Computed values

According to HSE06, hexagonal WNi3 in P63/mmc has a bulk modulus B of 262 GPa. At the PBEsol level, PdAgC2 in P63/mmc shows a bulk modulus B of 167 GPa. At the rigid-ion Morse (force field) level, orthorhombic Ca2ZnO3 in Immm shows a bulk modulus B of 128 GPa. According to MACE-MPA-0 (machine-learned potential), rhombohedral Sr2CuZn in R3m has a bulk modulus B of 20 GPa. According to PBEsol, Sc2GeC in R3m has a bulk modulus B of 105 GPa. At the PBEsol level, MoRhP in P-62m shows a bulk modulus B of 269 GPa. According to PBEsol, cubic TaIrSi in F-43m has a bulk modulus B of 229 GPa. At the PET-OMat-S (machine-learned potential) level, tetragonal TaMoGa in I4mm shows a bulk modulus B of 181 GPa.